| compound | space group | theory | remark | calculated band gap [eV] |
|---|---|---|---|---|
| NaDyTe2 | R-3m | HSE06 | 4f levels left out | 1.77 |